Formula & Symmetry & Case & Functional & Remark & Result \\
\hline
clean Si(001)-2×1, strained by −3.0% in its plane & - & reaction Ge2H6(g) → GeH3* + GeH3* (dissociative adsorption; the two halves go to facing atoms of two dimer rows) at whichever two nearby dimer atoms give the lowest path (bare Si and bare Si), 2.22 nm² cell & RPBE//r2SCAN+rVV10 & r2SCAN+rVV10 missed its lab check on barriers; a state with two lone dangling bonds may have a lower, spin-polarized form & activation barrier (from the adsorbed state) 0.85 eV; transition-state energy (relative to the separated reactants) 0.89 eV; reverse barrier 1.86 eV; overall barrier (largest rise from any state to a later one) 0.89 eV \\
Cl transfer to the surface (Si2Cl6* → SiCl2SiCl3* + Cl*) on the Si-terminated (112) slab of tetragonal MoSi2 with a preadsorbed O layer of 9.7 atoms nm⁻² & - & supercell area of 1.24 nm² & RPBE//rev-vdW-DF2 & the surface itself rearranges; the layer rearranges into a lower form than its reference; the layer has a lower arrangement that the search missed; counts from the reactant's rearranged layer; the search may have missed a lower arrangement of the layer; may include a further rebuilding of the surface; the barrier may be too low, as DFT didn't follow the whole path; the reactant is unbound in this method, so this means little & activation barrier from the adsorbed reactant 1.10 eV \\
gas-phase reaction SeH(NHtBu) → Se + tBuNH2 & - & - & transition-state theory on ωB97M-V//PBE0-D3(BJ) & not checked against measurements; the products need a change of spin & log10 of the high-pressure rate constant in s⁻¹ (200 °C) -3.1; log10 of the high-pressure rate constant in s⁻¹ (300 °C) -0.2; log10 of the high-pressure rate constant in s⁻¹ (400 °C) 1.8 \\
Ga1 In1 O4 Zn1 & R3m, #160 & Fe_Zn center, ordered model, charge +1, 5 unpaired electrons, no free-carrier scattering, 1e20 defects/cm³, averaged over directions & HSE06 (partly with r2SCAN force constants) + T-matrix and Boltzmann transport & the same calculation in r2SCAN missed its lab check on dopants that give free carriers; the defect's scattering is probably a little low; leaves out scattering by the defect's spin or reorientation; the real, disordered material conducts heat much less well & lattice thermal conductivity at 300 K (with only the defect's force-constant change) 24.5 W/(m K) \\
shorted thin-film capacitor of wurtzite-structured Al0.67Sc0.33N(0001) with Ti-terminated TiN(111) as top and bottom electrodes & - & 8 cation planes thick, ordered alloy with zigzag chains of the rarer cation, rock-salt TiN strained to fit the film, abrupt single-domain model, with 1 N added for each outermost cation at its top interface, polarized away from the top interface & r2SCAN+rVV10 & not checked against measurements; the electrode is strained by up to 5.6%; an electrode reconstructed; includes any change in the interface's reconstruction & energy change from the stoichiometric interface (relative to N2 at 0 K, uncorrected) -1.23 eV per N added \\
RuO4 adsorbed on Ru(0001) with a precoverage of 5.9 CO nm⁻² & - & 1.02 nm² cell & RPBE//rev-vdW-DF2 & the same calculation in rev-vdW-DF2 missed its lab check on clean surfaces; a pose with a barely broken bond is lower; an adsorbed state may be short-lived; it may split as it lands; a ligand has nearly left the adsorbed molecule; it binds differently on the clean surface & change in adsorption energy from the clean surface (positive if weaker) 1.68 eV \\
the gas-phase dissociative electron attachment e⁻ + Mo(O)HCl → MoOCl⁻ + H & - & - & B2GP-PLYP-D3(BJ)//ωB97X-D3(BJ) & not checked against measurements; a ground state's spin is unsure & thermochemical threshold energy at 0 K 1.43 eV \\
Gd-substituted polar orthorhombic Hf0.5Zr0.5O2 with Gd on 12.5% of cation sites and 3.12% of the O sites vacant to compensate it & - & (001) film at +2% biaxial strain, one quasi-random Hf14Zr14Gd4O62 cell & r2SCAN+rVV10 & - & mean Bader charge of Gd 2.21 e; mean Bader charge of Hf 2.72 e; mean Bader charge of Zr 2.68 e; mean Bader charge of O -1.36 e \\
fully strained In0.5Ga0.5As on (001) InP & - & In atom (bonded to 4 As at 2.62 to 2.63 Å; 2.2 Å into the In0.5Ga0.5As from the interface) in a stack & HSE06 ΔSCF & atoms' shifts narrowly missed their lab check; one small model of the interface; the alloy is an ordered stand-in & core-level In 3d binding-energy shift (relative to the mean line inside the In0.5Ga0.5As) 0.03 eV \\
monoclinic HfO2 & P21/c & N on O's site next to interstitial H, charge +1, spin 1/2, on the O site with 3 Hf at a mean 2.08 Å, about C1 symmetry, nucleus: Hf with 6 O at 2.05 to 2.24 Å and 1 N at 2.17 Å, 2.17 Å from the atom with the most spin & r2SCAN on HSE06 geometries & this charge is never the stable one; the isotropic part lacks core polarization & isotropic ¹⁷⁷Hf hyperfine coupling a -18.2 MHz; axial ¹⁷⁷Hf hyperfine coupling b (A∥ = a + 2b) 0.38 MHz \\
monoclinic ZrO2 & - & C_i center, charge +1, spin 1/2, about C1 symmetry, nucleus: Zr with 7 O at 2.04 to 2.26 Å, 3.02 Å from the atom with the most spin & DD-PBE0 on HSE06 geometries & this charge is never the stable one; the isotropic part is numerically unsure by about 3 MHz; the isotropic part lacks core polarization & isotropic ⁹¹Zr hyperfine coupling a -19.8 MHz \\
substitutional Al on the Hf site with a paired O vacancy at the 180° domain boundary on the (100) plane in polar Pca2₁ HfO2 & - & with the tetragonal pattern reversed and the polar layers in register, charge +1, defect at (0, 0, 0) and (0.25, -0.25, 0.25) of the non-polar parent's cell, 3-fold O site, one defect per 51 Å² of wall & r2SCAN+rVV10 & not checked against measurements; the defect changes its form as the wall passes; uncorrected for its images' field, which can attract the wall & size of its energy difference between the two domains 0.018 eV \\
bare Mo(110) surface & - & reaction Mo(PhEt)2 → C16H19Mo* + H* (by C-H scission; Mo(PhEt)2 = bis(ethylbenzene)molybdenum) at a full inhibitor layer of (dimethylamino)trimethylsilane (bound by SiMe3(NMe2) → SiC5H14N* + ½ H2; 2.0 per nm²), less one molecule per cell,, 1.54 nm² cell, gas at 10 Pa & transition-state theory on rev-vdW-DF2//r2SCAN+rVV10 & not checked against measurements; a structure isn't fully relaxed; with estimated vibrations & log10 of the reaction probability per collision (250 °C) 0.0 \\
Ca1 Ge1 & Cmcm, #63 & axes c < a < b & RPBE + Boltzmann transport with electron-phonon scattering & the same calculation in r2SCAN missed its lab check on Hall coefficients for a constant mean free path; so anisotropic that a polycrystal's value can lie far from the mean; the functionals disagree on the Hall coefficient's sign & ordinary weak-field Hall coefficient at 295 K (negative if electron-like) (field along a) -9.71 ×10⁻¹⁰ m³/C; ordinary weak-field Hall coefficient at 295 K (negative if electron-like) (field along b) 9.93 ×10⁻¹⁰ m³/C; ordinary weak-field Hall coefficient at 295 K (negative if electron-like) (field along c) 3.04 ×10⁻¹⁰ m³/C; ordinary weak-field Hall coefficient at 295 K (negative if electron-like) (averaged over directions) 1.09 ×10⁻¹⁰ m³/C; phonon-limited Hall mobility at 295 K (from the means over directions) 3.1 cm²/(V s) \\
surface step Al(CH3)2Cl* + CuI* → Al(CH3)2ClI* + Cu* on the aluminum-terminated (001) face of θ-CuAl2 & - & - & r2SCAN+rVV10//rev-vdW-DF2 & the same calculation in rev-vdW-DF2 missed its lab check; only an estimate, as no saddle converged & activation barrier from the separately adsorbed reactants 0.69 eV \\
amorphous mixed oxide of indium, gallium and zinc in the atomic proportions 1:1:2 & - & O atom (neighbours Ga at 1.86 Å (which has 4 O), In at 2.10 Å (5 O), In at 2.11 Å (4 O); 3.51 Å from the defect) at an O vacancy (charge +1; the missing O was bonded to 1 In, 1 Ga and 2 Zn; nearest metals Zn at 1.8 Å, In at 2.0 Å, Zn at 2.3 Å, Ga at 2.5 Å and Zn at 3.2 Å) & r2SCAN meta-GGA & not checked against measurements; a learned potential made the glass; it may ionize in a larger cell; this form is never the stable one in HSE06 & isotropic ¹⁷O hyperfine coupling -66.9 MHz; principal ¹⁷O hyperfine value (smallest in size) -58.4 MHz; principal ¹⁷O hyperfine value (middle in size) -58.6 MHz; principal ¹⁷O hyperfine value (largest in size) -83.5 MHz \\